Li2HgSnTeSe3 [Cm, No. 8] / DFT (PBEsol) / electron effective mass 0.11 m_e
Cd3Zn4Se7 [R3, No. 146] / r2SCAN meta-GGA / electron effective mass 0.11 m_e
LuCuSnS3 [P2_1/m, No. 11] / HSE06 hybrid DFT / electron effective mass 0.49 m_e
Ba3In2As3P [C2, No. 5] / r2SCAN meta-GGA / electron effective mass 0.21 m_e
In5Al2P4As3 [R3m, No. 160] / rev-vdW-DF2 / electron effective mass 0.05 m_e
MgHgTe2 [Cm] / TASK / electron effective mass 0.18 m_e
lithium hexafluoroarsenate (LiAsF6) [C2/m, No. 12] / DFT (PBEsol) / electron effective mass 1.18 m_e
RbLi2Sb [Amm2] / WC / electron effective mass 0.20 m_e
Rb2NaInBr4 [P2/m, No. 10] / DFT (PBEsol) / electron effective mass 0.56 m_e
Y2S2Se [Immm] / DFT-LDA / electron effective mass 0.42 m_e
La2YCu3O6 [C2/m, No. 12] / DFT (PBEsol) (remark: doubtful) / electron effective mass 0.72 m_e
BaCa2SeO6 [R-3, No. 148] / DFT (PBEsol) / electron effective mass 0.64 m_e
ScGaAl2N4 [Cm] / DFT-LDA / electron effective mass 0.30 m_e
ordered Sr0.75Ba0.25S [Pm-3m, No. 221] / mBEEF / electron effective mass 0.46 m_e
Ag2GaBSe3S [P1, No. 1] / DFT-LDA / electron effective mass 0.13 m_e
MgZnAsI [R-3m] / mTASK (remark: doubtful) / electron effective mass 0.17 m_e
BiAsSe3 [R3m, No. 160] / BLYP+D3(BJ) (remark: doubtful: the gap is so narrow that the bands may be inverted) / electron effective mass 0.19 m_e
KLi5H4At2 [C222, No. 21] / HSE06 hybrid DFT (remark: doubtful) / electron effective mass 0.68 m_e
AgHgAlTe3 [Cm, No. 8] / TM / electron effective mass 0.07 m_e
LiCdBiF6 [P3, No. 143] / r²SCAN+D3(BJ)+SOC / electron effective mass 1.81 m_e
Na3SbS2Se2 [Fmm2, No. 42] / r²SCAN+rVV10 / electron effective mass 0.77 m_e
Ca4NAsTe [Cmcm, No. 63] / r²SCAN+rVV10 / electron effective mass 0.33 m_e
TaIrSn [F-43m] / DFT (PBEsol) / electron effective mass 0.27 m_e
Mg2ZrS3O [Cm, No. 8] / optPBE-vdW (remark: doubtful) / electron effective mass 2.65 m_e
SrPbS2O8 [P-3m1, No. 164] / r²SCAN+rVV10 (remark: doubtful) / electron effective mass 1.60 m_e
Ca2Cu4Se3S [Cm] / r²SCAN-L / electron effective mass 0.16 m_e
gallium vanadate (GaVO4) [F-43m, No. 216] / HSE06 hybrid DFT (remark: doubtful) / electron effective mass 5.10 m_e
AgAl3As2Se2 [P-4m2, No. 115] / DFT (PBEsol) / electron effective mass 0.12 m_e
Sr2AgAuAsPO8 [Amm2, No. 38] / r²SCAN+D3(BJ) / electron effective mass 0.41 m_e
Mg3Zn2SeTe4 [R3m] / DFT (PBEsol) / electron effective mass 0.14 m_e
Ba6Se3Te2S [C2/m, No. 12] / DFT (PBEsol) (remark: doubtful) / electron effective mass 0.40 m_e
MgHgZnTe3 [Cm, No. 8] / HISS / electron effective mass 0.13 m_e